BEEF-vdW gives a Ga-for-Al substitution in Al1 N3 Sc4 in P6_3/mmc, No. 194 (16.7% Ga-doped) a density of states within about 0.4 eV of the Fermi level of 0.262 states/eV per atom.
PBEsol predicts that As2 Co3 P1 Sc6 in C2, No. 5 has an energy of formation of -0.89 eV per atom.